{"compound": "amorphous mixed oxide of indium, gallium and zinc in the atomic proportions 2:1:1", "system": "Zn atom (neighbours O at 1.93, 2.00, 2.00, 2.10 and 2.28 Å; nearest metal In at 3.02 Å), quenched, defect-free, sample ID 3", "method": "LAK ΔSCF on r2SCAN geometries", "remark": "not checked against measurements; a learned potential made the glass", "Zn 2p core-level shift (CLS) from the mean Zn binding energy in the pristine film [eV]": -0.23}
{"compound": "amorphous mixed oxide of indium, gallium and zinc in the atomic proportions 3:1:2", "system": "Zn atom (neighbours O at 1.97, 1.99, 2.08 and 2.18 Å; H at 1.78 Å; nearest metal Zn at 2.82 Å; 1.78 Å from the defect) at interstitial H (charge -1; as H on metal; nearest metals Zn at 1.8 Å, In at 1.8 Å, Ga at 2.3 Å, Zn at 2.6 Å and In at 3.5 Å)", "method": "LAK ΔSCF on r2SCAN geometries", "remark": "not checked against measurements; a learned potential made the glass; usually not the lowest form at this charge; without the cell's charged background, about 0.2 eV higher per unit of positive charge", "Zn 2p core-level shift (CLS) from the mean Zn binding energy in the pristine film [eV]": 0.20}
{"compound": "a-InGaZnO4", "system": "Zn atom (neighbours O at 1.93, 1.99 and 2.09 Å; H at 1.68 Å; nearest metal Ga at 3.09 Å; 1.68 Å from the defect) at interstitial H (charge -1; as H on metal; nearest metals Zn at 1.7 Å, Ga at 1.7 Å, Zn at 2.7 Å, Ga at 3.2 Å and Ga at 3.2 Å)", "method": "r2SCAN ΔSCF", "remark": "not checked against measurements; a learned potential made the glass; usually not the lowest form at this charge; without the cell's charged background, about 0.2 eV higher per unit of positive charge", "Zn 2p core-level shift (CLS) from the mean Zn binding energy in the pristine film [eV]": -0.02}
{"compound": "amorphous InGaZnO4 capped with amorphous Al2O3", "system": "Zn atom (bonded to 4 O at 1.91 to 2.21 Å; 3.9 Å from the defect's centre; 1.8 Å into the amorphous InGaZnO4 from the interface) at an O vacancy with added 2 H (charge +4; 1.8 Å into the amorphous InGaZnO4 from the interface) in a stack", "method": "HSE06 ΔSCF", "remark": "atoms' shifts narrowly missed their lab check; one small model of the interface; includes a wider rearrangement of the stack; atoms move off their sites; the passivant doesn't stay bonded at the defect; the defect has rebonded away from its first site", "zinc 2p binding energy minus its average over the interior of the amorphous InGaZnO4 lacking the defect [eV]": 1.18}
{"compound": "amorphous mixed oxide of indium, gallium and zinc in the atomic proportions 4:2:3", "system": "Zn atom (neighbours O at 1.99, 2.00 and 2.02 Å; H at 1.57 Å; nearest metal In at 3.06 Å; 1.57 Å from the defect) at interstitial H (charge -1; as H on metal; nearest metals Zn at 1.6 Å, In at 2.1 Å, In at 2.9 Å, In at 3.0 Å and In at 3.1 Å)", "method": "HSE06 ΔSCF on r2SCAN geometries", "remark": "not checked against measurements; a learned potential made the glass; usually not the lowest form at this charge; without the cell's charged background, about 0.2 eV higher per unit of positive charge", "Zn 2p core-level shift (CLS) from the mean Zn binding energy in the pristine film [eV]": 0.07}
{"compound": "amorphous In-Zn oxide (In:Zn = 1:2)", "system": "Zn atom (neighbours O at 1.92, 1.97 and 2.00 Å; H at 1.75 Å; nearest metal In at 2.78 Å; 1.75 Å from the defect) at an O vacancy holding one H (charge +1; as H on metal; the missing O was bonded to 2 In and 2 Zn; nearest metals Zn at 2.0 Å, Zn at 2.1 Å, In at 2.1 Å, In at 2.4 Å and Zn at 3.4 Å)", "method": "r2SCAN ΔSCF", "remark": "not checked against measurements; a learned potential made the glass; without the cell's charged background, about 0.2 eV higher per unit of positive charge", "Zn 2p core-level shift (CLS) from the mean Zn binding energy in the pristine film [eV]": 0.54}
{"compound": "amorphous mixed oxide of indium, gallium and zinc in the atomic proportions 1:1:2", "system": "metal with a share of the trapped electrons at interstitial H (charge -1; with two electrons trapped on metals)", "method": "HSE06 ΔSCF on r2SCAN geometries", "remark": "not checked against measurements; a learned potential made the glass; without the cell's charged background, about 0.2 eV higher per unit of positive charge; some sites may ionize in a larger cell; some sites include a lasting rearrangement of the glass; most sites are probably less stable than at charge +1", "average Zn 2p binding energy shift for 8 sites occupied by Zn, with respect to the Zn average in the defect-free film [eV]": 0.02, "minimum Zn 2p core-level binding-energy shift over 8 Zn sites (relative to the Zn mean in the defect-free film) [eV]": -0.28, "ΔBE(Zn 2p) relative to the Zn mean in the defect-free film (max of 8 Zn sites) [eV]": 0.26}
{"compound": "amorphous mixed oxide of indium, gallium and zinc in the atomic proportions 2:1:3", "system": "Zn atom (neighbours O at 1.92 and 1.92 Å; H at 1.55 Å; nearest metal Zn at 2.90 Å; 1.55 Å from the defect) at an O vacancy holding two H (charge 0; as two H on metals; the missing O was bonded to 1 In and 2 Zn; nearest metals Zn at 2.2 Å, In at 2.2 Å, Zn at 2.4 Å, In at 2.9 Å and Zn at 3.2 Å)", "method": "HSE06 ΔSCF on r2SCAN geometries", "remark": "not checked against measurements; a learned potential made the glass", "Zn 2p core-level shift (CLS) from the mean Zn binding energy in the pristine film [eV]": 1.04}
{"compound": "amorphous In-Ga-Zn oxide (In:Ga:Zn = 10:1:1)", "system": "Zn atom (neighbours O at 1.87, 1.91, 1.96 and 2.12 Å; nearest metal In at 3.01 Å; 2.76 Å from the defect) at interstitial H (charge +1; as a hydroxyl; nearest metals In at 2.5 Å, In at 2.6 Å, Zn at 2.8 Å, In at 3.1 Å and Ga at 3.3 Å)", "method": "r2SCAN ΔSCF", "remark": "not checked against measurements; a learned potential made the glass; without the cell's charged background, about 0.2 eV higher per unit of positive charge", "Zn 2p core-level shift (CLS) from the mean Zn binding energy in the pristine film [eV]": 0.35}
{"compound": "amorphous Ga-Zn oxide (Ga:Zn = 1:1)", "system": "Zn atom (neighbours O at 1.87, 1.95, 1.96 and 1.97 Å; nearest metal Zn at 3.02 Å), defect-free, quenched sample 1", "method": "r2SCAN ΔSCF", "remark": "not checked against measurements; a learned potential made the glass", "Zn 2p core-level shift (CLS) from the mean Zn binding energy in the pristine film [eV]": -0.37}
{"compound": "amorphous InZnO_x (In/Zn = 1/3)", "system": "Zn atom (neighbours O at 1.94, 1.96 and 2.03 Å; H at 1.64 Å; nearest metal Zn at 2.79 Å; 1.64 Å from the defect) at an O vacancy holding two H (charge 0; as two H on metals; the missing O was bonded to 2 In and 2 Zn; nearest metals Zn at 1.9 Å, Zn at 2.3 Å, In at 2.4 Å, In at 2.6 Å and Zn at 2.7 Å)", "method": "HSE06 ΔSCF on r2SCAN geometries", "remark": "not checked against measurements; a learned potential made the glass; includes a lasting rearrangement of the glass", "Zn 2p core-level shift (CLS) from the mean Zn binding energy in the pristine film [eV]": 0.17}
{"compound": "amorphous GaZnO_x (Ga/Zn = 1/2)", "system": "Zn atom (neighbours O at 1.91, 1.93 and 2.03 Å; H at 1.60 Å; nearest metal Zn at 2.61 Å; 1.6 Å from the defect) at interstitial H (charge -1; as H on metal; nearest metals Zn at 1.6 Å, Zn at 1.6 Å, Zn at 2.6 Å, Zn at 2.8 Å and Zn at 3.5 Å)", "method": "LAK ΔSCF on r2SCAN geometries", "remark": "not checked against measurements; a learned potential made the glass; usually not the lowest form at this charge; includes a lasting rearrangement of the glass; without the cell's charged background, about 0.2 eV higher per unit of positive charge", "Zn 2p core-level shift (CLS) from the mean Zn binding energy in the pristine film [eV]": -0.10}
{"compound": "amorphous In-Ga-Zn oxide (In:Ga:Zn = 5:1:6)", "system": "Zn atom (with a share of the trapped electrons; neighbours O at 1.97, 2.01 and 2.03 Å; nearest metal In at 2.56 Å; 4.76 Å from the defect) at interstitial H (charge -1; as a hydroxyl; nearest metals In at 2.2 Å, Zn at 2.4 Å, Zn at 2.5 Å, In at 2.5 Å and In at 2.9 Å)", "method": "r2SCAN ΔSCF", "remark": "not checked against measurements; a learned potential made the glass; metals trap two of the electrons, and in HSE06 such forms are almost never as stable as charge +1; includes a lasting rearrangement of the glass; without the cell's charged background, about 0.2 eV higher per unit of positive charge", "Zn 2p core-level shift (CLS) from the mean Zn binding energy in the pristine film [eV]": 0.10}
{"compound": "amorphous InZnO_x (In/Zn = 1/1)", "system": "metal atom (of those within 4 Å) whose 1s level changes most at an O vacancy (charge +2)", "method": "r2SCAN ΔSCF", "remark": "not checked against measurements; a learned potential made the glass; without the cell's charged background, about 0.2 eV higher per unit of positive charge; some sites include a lasting rearrangement of the glass", "average Zn 2p binding energy shift for 9 sites occupied by Zn, with respect to the Zn average in the defect-free film [eV]": 0.47, "minimum Zn 2p core-level binding-energy shift over 9 Zn sites (relative to the Zn mean in the defect-free film) [eV]": -0.04, "ΔBE(Zn 2p) relative to the Zn mean in the defect-free film (max of 9 Zn sites) [eV]": 0.91, "mean Zn 2p core-level binding-energy shift over the 3 sites bonded to 3 O (relative to the Zn mean in the defect-free film) [eV]": 0.74, "mean Zn 2p core-level binding-energy shift over the 6 sites bonded to 4 O (relative to the Zn mean in the defect-free film) [eV]": 0.34}
{"compound": "amorphous mixed oxide of indium, gallium and zinc in the atomic proportions 2:1:2", "system": "nearest metal to an H on metal at interstitial H (charge -1)", "method": "r2SCAN ΔSCF", "remark": "not checked against measurements; a learned potential made the glass; without the cell's charged background, about 0.2 eV higher per unit of positive charge; some sites include a lasting rearrangement of the glass; most sites probably have a lower form", "average Zn 2p binding energy shift for 9 sites occupied by Zn, with respect to the Zn average in the defect-free film [eV]": -0.15, "minimum Zn 2p core-level binding-energy shift over 9 Zn sites (relative to the Zn mean in the defect-free film) [eV]": -0.72, "ΔBE(Zn 2p) relative to the Zn mean in the defect-free film (max of 9 Zn sites) [eV]": 0.35}
{"compound": "amorphous InZnO_x (In/Zn = 1/5)", "system": "Zn atom (neighbours O at 1.89, 1.98 and 2.20 Å; H at 1.58 Å; nearest metal Zn at 2.56 Å; 1.58 Å from the defect) at an O vacancy holding two H (charge 0; as two H on metals; the missing O was bonded to 1 In and 3 Zn; nearest metals Zn at 2.0 Å, Zn at 2.1 Å, In at 2.4 Å, Zn at 2.6 Å and Zn at 2.6 Å)", "method": "r2SCAN ΔSCF", "remark": "not checked against measurements; a learned potential made the glass", "Zn 2p core-level shift (CLS) from the mean Zn binding energy in the pristine film [eV]": 0.34}
{"compound": "amorphous mixed oxide of indium, gallium and zinc in the atomic proportions 1:2:1", "system": "Zn atom (neighbours O at 1.90, 1.95, 2.06 and 2.08 Å; nearest metal Ga at 2.73 Å), quenched, defect-free, sample ID 4", "method": "r2SCAN ΔSCF", "remark": "not checked against measurements; a learned potential made the glass", "Zn 2p core-level shift (CLS) from the mean Zn binding energy in the pristine film [eV]": 0.16}
{"compound": "amorphous mixed oxide of indium, gallium and zinc in the atomic proportions 5:1:3", "system": "Zn atom (neighbours O at 2.04, 2.05, 2.05, 2.07 and 2.23 Å; nearest metal In at 3.20 Å), quenched, defect-free, sample ID 2", "method": "HSE06 ΔSCF on r2SCAN geometries", "remark": "not checked against measurements; a learned potential made the glass", "Zn 2p core-level shift (CLS) from the mean Zn binding energy in the pristine film [eV]": -0.27}
{"compound": "amorphous InZnO_x (In/Zn = 2/1)", "system": "Zn atom (neighbours O at 2.03, 2.04, 2.08 and 2.20 Å; H at 1.74 Å; nearest metal Zn at 2.87 Å; 1.74 Å from the defect) at an O vacancy holding one H (charge +1; as H on metal; the missing O was bonded to 2 In and 2 Zn; nearest metals In at 2.1 Å, Zn at 2.2 Å, Zn at 2.6 Å, In at 2.6 Å and Zn at 3.3 Å)", "method": "LAK ΔSCF on r2SCAN geometries", "remark": "not checked against measurements; a learned potential made the glass; without the cell's charged background, about 0.2 eV higher per unit of positive charge", "Zn 2p core-level shift (CLS) from the mean Zn binding energy in the pristine film [eV]": 0.00}
{"compound": "amorphous mixed oxide of indium, gallium and zinc in the atomic proportions 4:1:1", "system": "Zn atom (neighbours O at 1.93, 1.95, 2.18 and 2.19 Å; H at 1.90 Å; nearest metal In at 2.76 Å; 1.9 Å from the defect) at an O vacancy holding two H (charge +2; as one H on metal and a hydroxyl; the missing O was bonded to 3 In and 1 Zn; nearest metals Zn at 1.9 Å, In at 2.1 Å, In at 2.2 Å, In at 2.4 Å and In at 3.6 Å)", "method": "HSE06 ΔSCF on r2SCAN geometries", "remark": "not checked against measurements; a learned potential made the glass; without the cell's charged background, about 0.2 eV higher per unit of positive charge", "Zn 2p core-level shift (CLS) from the mean Zn binding energy in the pristine film [eV]": 0.62}
{"compound": "amorphous Al2O3 on amorphous InGa3Zn2O8", "system": "Zn atom (bonded to 4 O at 1.88 to 2.02 Å; 5.1 Å into the amorphous InGa3Zn2O8 from the interface) in a stack", "method": "r2SCAN ΔSCF on HSE06 geometries", "remark": "atoms' shifts narrowly missed their lab check; one small model of the interface", "Zn 2p core-level shift with respect to the mean binding energy in the a-InGa3Zn2O8 interior [eV]": 0.03}
{"compound": "amorphous mixed oxide of indium, gallium and zinc in the atomic proportions 2:2:1", "system": "Zn atom (neighbours O at 1.94, 1.97, 2.00 and 2.00 Å; nearest metal Ga at 3.05 Å; 2.59 Å from the defect) at interstitial H (charge +1; as a hydroxyl; nearest metals Zn at 2.4 Å, In at 2.4 Å, Zn at 2.6 Å, Ga at 2.7 Å and Zn at 2.9 Å)", "method": "LAK ΔSCF on r2SCAN geometries", "remark": "not checked against measurements; a learned potential made the glass; without the cell's charged background, about 0.2 eV higher per unit of positive charge", "Zn 2p core-level shift (CLS) from the mean Zn binding energy in the pristine film [eV]": 0.28}
{"compound": "model 2 of an amorphous SiO2 film on amorphous InGaZnO4", "system": "Zn atom (bonded to 4 O at 1.86 to 2.05 Å; 6.5 Å into the amorphous InGaZnO4 from the interface) in a stack", "method": "HSE06 ΔSCF", "remark": "atoms' shifts narrowly missed their lab check; one small model of the interface", "Zn 2p core-level shift with respect to the mean binding energy in the a-InGaZnO4 interior [eV]": 0.03}
{"compound": "zinc(II) oxide", "system": "F_O-N_O associate, charge 0, atom: Zn with 1 N at 1.88 Å, 2 O at 1.96 Å and 1 F at 2.32 Å, 1.9 Å from the defect", "method": "HSE06 ΔSCF on r2SCAN geometries", "remark": "such values missed their lab check, which had only other elements", "change in zinc 2p binding energy from its perfect-crystal value [eV]": -0.06}
{"compound": "amorphous mixed oxide of indium, gallium and zinc in the atomic proportions 3:2:1", "system": "Zn atom (neighbours O at 1.86, 1.93 and 1.95 Å; nearest metal Ga at 2.91 Å; 2.83 Å from the defect) at an O vacancy (charge +2; the missing O was bonded to 2 In and 1 Zn; nearest metals In at 2.3 Å, In at 2.6 Å, Zn at 2.8 Å, Ga at 2.9 Å and Ga at 3.4 Å)", "method": "HSE06 ΔSCF on r2SCAN geometries", "remark": "not checked against measurements; a learned potential made the glass; without the cell's charged background, about 0.2 eV higher per unit of positive charge", "Zn 2p core-level shift (CLS) from the mean Zn binding energy in the pristine film [eV]": 0.24}
{"compound": "amorphous GaZnO_x (Ga/Zn = 1/5)", "system": "metal atom (of those within 4 Å) whose 1s level changes most at an O vacancy (charge +2)", "method": "HSE06 ΔSCF on r2SCAN geometries", "remark": "not checked against measurements; a learned potential made the glass; without the cell's charged background, about 0.2 eV higher per unit of positive charge; some sites include a lasting rearrangement of the glass", "average Zn 2p binding energy shift for 7 sites occupied by Zn, with respect to the Zn average in the defect-free film [eV]": 0.85, "minimum Zn 2p core-level binding-energy shift over 7 Zn sites (relative to the Zn mean in the defect-free film) [eV]": -0.19, "ΔBE(Zn 2p) relative to the Zn mean in the defect-free film (max of 7 Zn sites) [eV]": 1.36}
{"compound": "amorphous GaZnO_x (Ga/Zn = 2/1)", "system": "random atom, pristine", "method": "LAK ΔSCF on r2SCAN geometries", "remark": "not checked against measurements; a learned potential made the glass", "Zn 2p chemical shift with respect to the average Zn 2p binding energy in the defect-free film, highest of 4 sites [eV]": 0.10, "1-standard-deviation spread of the Zn 2p XPS chemical shift over 4 sites [eV]": 0.12}
{"compound": "amorphous mixed oxide of indium, gallium and zinc in the atomic proportions 1:3:6", "system": "Zn atom (with a share of the trapped electrons; neighbours O at 1.95, 2.00 and 2.02 Å; nearest metal Zn at 2.62 Å; 1.8 Å from the defect) at an O vacancy (charge 0; the missing O was bonded to 4 Zn; nearest metals Zn at 1.6 Å, Zn at 1.7 Å, Zn at 1.8 Å, Zn at 1.9 Å and Zn at 2.7 Å)", "method": "LAK ΔSCF on r2SCAN geometries", "remark": "not checked against measurements; a learned potential made the glass", "Zn 2p core-level shift (CLS) from the mean Zn binding energy in the pristine film [eV]": 0.33}
{"compound": "amorphous HfO2 on amorphous InGa3Zn2O8", "system": "Zn atom (bonded to 1 F at 1.96 Å and 3 O at 2.02 to 2.04 Å; bonded to the added F; 2.3 Å into the amorphous InGa3Zn2O8 from the interface) at an O vacancy with added F (charge +1; 0.8 Å into the amorphous InGa3Zn2O8 from the interface) in a stack", "method": "r2SCAN ΔSCF on HSE06 geometries", "remark": "atoms' shifts narrowly missed their lab check; one small model of the interface; includes a wider rearrangement of the stack", "EB(Zn 2p, with defect) − EB(Zn 2p, same atom without defect) [eV]": 0.71}
{"compound": "amorphous In-Ga-Zn oxide (In:Ga:Zn = 1:1:4)", "system": "Zn atom (neighbours O at 1.96, 1.98, 2.06 and 2.06 Å; nearest metal Zn at 3.08 Å; 2.13 Å from the defect) at an O vacancy (charge +2; the missing O was bonded to 1 In, 1 Ga and 2 Zn; nearest metals Zn at 1.7 Å, Zn at 2.1 Å, Ga at 2.3 Å, In at 2.7 Å and Zn at 3.1 Å)", "method": "HSE06 ΔSCF on r2SCAN geometries", "remark": "not checked against measurements; a learned potential made the glass; without the cell's charged background, about 0.2 eV higher per unit of positive charge", "Zn 2p core-level shift (CLS) from the mean Zn binding energy in the pristine film [eV]": 0.59}